Computed values

| Crystal | Symmetry | Functional | Result |
|---|---|---|---|
| tsumoite (BiTe) | - | r2SCAN+rVV10 | −ε1/ε2 at 1550 nm 0.00; R(1550 nm) 54 %; reflectance difference between polarizations at 1550 nm 3 points |
| Cl6ILi | R-3 | DFT (r2SCAN) | net magnetic moment μ 0.00 μ_B/atom |
| YPd2In | Fm-3m | anisotropic Eliashberg theory in PBEsol | superconducting transition temperature from anisotropic Eliashberg theory 1.1 K |
| AsTe | R-3m | r2SCAN+rVV10 | net magnetic moment μ 0.00 μ_B/atom |